{"compound": "BaMgMnTe3", "space_group": "Cmcm", "method": "r²SCAN+rVV10", "magnetic moment [μB per atom]": 0.0}
{"compound": "Nb2Co3Ni3", "space_group": "Pmmm", "method": "r2SCAN", "reflectance (450 nm) [%]": 66, "reflectance (550 nm) [%]": 65, "reflectance (633 nm) [%]": 66, "reflectance (650 nm) [%]": 66}